Calculations on In2GaP2Sb (I-4m2) with r2SCAN+rVV10 yield a volume of 26 Å³/atom.
Calculations on anti-post-perovskite V₃PN with PBEsol yield a volume of 11 Å³/atom.